First-principles data

Q: What does GGA-PBEsol give for indium at the (10-11)[1-210] symmetric tilt grain boundary in hcp ruthenium (one segregated atom for every 0.66 nm² of boundary) (remark: the same calculation in r2SCAN missed its lab check)?
A: The segregation energy at the preferred site with respect to the substitutional position in bulk Ru (negative = exothermic) is -0.35 eV.